Calculated properties

Ta4Zr (Fmmm) by EAM (force field) -> volume 18.9 Å³ per atom
MgTaCu4 (F-43m), +1.5% biaxial strain in the (001) plane by EAM (force field) -> volume 14.6 Å³ per atom
rhombohedral AlBiO3, +2.4% [11-20] uniaxial strain by DFT-r2SCAN (remark: doubtful) -> harmonic mean of the directional hole effective masses 1.580 m₀
Nb2Hf2C3 (C2/m) by PET-MAD-S 1.6 (machine-learned potential) (remark: without LO-TO splitting) -> ω_max(Γ) 650 1/cm
WNiCoCu (F-43m), on the lattice of WRhCoCu by DFT-PBEsol (remark: doubtful) -> density of electronic states g(E) within roughly 0.2 eV on either side of the Fermi level 0.925 states/eV per atom, largest single-site spin moment (m_max) 0.897 Bohr magnetons
HfWMn4 (F-43m), +1.5% uniaxial strain along [111] by DFT-PBEsol (remark: doubtful: the average over energy may be far from the value at the Fermi level itself, and can even change the other way) -> density of electronic states g(E) within roughly 0.2 eV on either side of the Fermi level 1.616 states/eV per atom
Ni2RhSc3Ge3 (Amm2), +2.25% [001]/[010] shear strain by DFT-r2SCAN -> calculated VBM–CBM gap 0.00 eV
TiSiO4 (Cmmm) by QSGW -> calculated VBM–CBM gap 3.96 eV
Sr3Pb5O8 (I4mm) by SevenNet-l3i5 (machine-learned potential) -> E_f -1.61 eV per atom
α-nitrogen (N), at 2 gigapascals by r2SCAN+D3(BJ) (remark: doubtful: the pseudopotential, basis or grid may have caused an error) -> me* 1.31 m₀
TiPd2 (I4/mmm) by TASK -> density of electronic states g(E) within roughly 0.2 eV on either side of the Fermi level 0.605 states/eV per atom, Fermi velocity averaged over the Fermi surface 3.638 10⁵ m/s
Fe3V (I4/mmm) by DFT-PBEsol (remark: doubtful) -> density of electronic states g(E) within roughly 0.2 eV on either side of the Fermi level 0.912 states/eV per atom, Fermi velocity averaged over the Fermi surface 3.228 10⁵ m/s, DOS spin polarization near EF -40.74 %, largest single-site spin moment (m_max) 2.113 Bohr magnetons